DFT results

crystal & space group & system & method & remark & surface energy σ [J/m²] \\
\hline
FeCo4Ni2 & R3m & (11-20) surface, 6.1 Å film & DFT (PBEsol) & - & 2.82 \\
V$_{7}$Si (100) surface & I4/mmm & film thickness 6.3 Å & DFT (PBEsol) & - & 2.69 \\
Al$_{5}$Co$_{4}$Ta (110) surface & P4/mmm & film thickness 6.0 Å & DFT (PBEsol) & - & 2.45 \\
Zn$_{3}$Mg$_{2}$S$_{4}$Se (100) surface & I-4m2 & film thickness 3.9 Å & PET-MAD-S 1.6 (machine-learned potential) & - & 0.47 \\
Ag3Al5 & P4/mmm & (110) surface, 4.0 Å film & r2SCAN meta-GGA & - & 1.11 \\
hexagonal titanium diboride (10-11) surface & - & film thickness 6.1 Å & DFT (PBEsol) & - & 3.48 \\
Nb$_{4}$SbSe$_{8}$ (001) surface & F-43m & film thickness 5.3 Å & r2SCAN meta-GGA & - & 0.32 \\
RuTa$_{5}$ (100) surface & C2/m & film thickness 14.5 Å & r2SCAN meta-GGA & - & 3.32 \\
Sc2Se2Te & Immm & (100) surface, 3.9 Å film & TM & doubtful: it includes the strain energy of another functional's geometry & 0.71 \\
Fe$_{3}$Mn (100) surface & I4/mmm & film thickness 5.1 Å & r2SCAN meta-GGA & doubtful: it includes the strain energy of another functional's geometry & 1.17 \\
La$_{4}$N$_{2}$O (11-20) surface & R-3m & film thickness 9.1 Å & HSE06 hybrid DFT & doubtful: it includes the strain energy of another functional's geometry & 0.86 \\
Sn$_{2}$Pd$_{3}$Sc$_{2}$ (11-20) surface & R3m & film thickness 11.3 Å & DFT-LDA & doubtful: it includes the strain energy of another functional's geometry & 1.53 \\
SnZn$_{3}$Y$_{4}$ (10-10) surface & R-3m & film thickness 4.4 Å & DFT (PBEsol) & - & 1.22 \\
HfNb2CN2 & I4mm & (110) surface, 6.7 Å film & HISS & doubtful: it includes the strain energy of another functional's geometry & 1.67 \\
VRb$_{2}$Cl$_{3}$F (100) surface & Immm & film thickness 8.4 Å & r2SCAN meta-GGA & not the ground state & 0.34 \\
ScAl2Si & I-4m2 & (100) surface, 3.9 Å film & HSE06 hybrid DFT & doubtful: it includes the strain energy of another functional's geometry & 1.29 \\